Simulation summary

| crystal | symmetry | case | theory | remark | result |
|---|---|---|---|---|---|
| Co4PdPt5Ni2 | P1 | - | EAM (force field) | - | Voigt–Reuss–Hill shear modulus 63.09 GPa; aggregate Young's modulus Y (VRH) 172.6 GPa; maximum zone-centre phonon frequency ω_max of the modelled cell 255.7 cm^-1; ΔE_mix vs. Cm Co2Pd3Ni and Cm Co2Pt3Ni 7.696 meV/atom; isotropic Poisson ratio (VRH) 0.368; isotropic aggregate VP 4.435 km s⁻¹ |
| VMo2C2 | R-3m | (11-20) surface, 8.9 Å film | HSE06 hybrid DFT | - | electron work function 4.07 eV |
| FrBrCl3 | P1, #1 | neutral antisite Br on the Cl sublattice (Br(Cl)) (site 4 of 6), 30-atom cell, from the pure elements | r2SCAN meta-GGA | - | E_f -0.10 eV |
| Mo3Pd13 | Amm2, #38 | neutral antisite Pd on the Mo sublattice (Pd(Mo)) (next to 1 Mo and 11 Pd), 32-atom cell | r²SCAN+rVV10+SOC | - | D(E) averaged from about 0.4 eV below to about 0.4 eV above EF 0.916 states/eV per atom |
| Ti3NbGe8 | C222, #21 | neutral Ti-site vacancy (V(Ti)) (site 2 of 2), 24-atom cell | r2SCAN meta-GGA | - | mean outward relaxation of the nearest neighbours around the defect -0.035 Å; max. displacement of host atoms 0.123 Å |
| CaY2Pd | P4/mmm, #123 | neutral Pd-site vacancy (V(Pd)), 32-atom cell, from the pure elements | DFT (PBEsol) | - | E_f 2.21 eV |
| Sc2IrCo (1 1 0) surface | Fm-3m, #225 | 11.1 Å film | DFT-LDA | - | net magnetic moment μ 0.00 Bohr magnetons per atom |
| ordered Ga2Se1.5Te1.5 | Cm, #8 | - | r²SCAN+rVV10 | doubtful | reciprocal of the direction-averaged inverse hole effective mass 0.889 m_0 |